Simulation summary

With hybrid DFT (HSE06), we obtain for a (110) film of BaY2Ag3 (about 8 Å thick (on the ordered crystal's own axes), with Sr for the outermost Ba) a calculated electronic band gap of 0.00 eV.

With TASK, we obtain for a sheet of ZrS2I2 (C2/m) (4 layers) an ionization potential (IP) of 6.34 eV.

With r²SCAN+rVV10, we obtain for a neutral Pb-on-Zr antisite (8-fold site) in Zr5Pb3Sb (P63/mcm) (36-atom cell) an electronic density of states near the Fermi level (within about 0.4 eV) of 0.523 states/eV per atom.

With PET-OMat-S (machine-learned potential), we obtain for CaRuB (#129) a ΔEf of -0.29 eV per atom.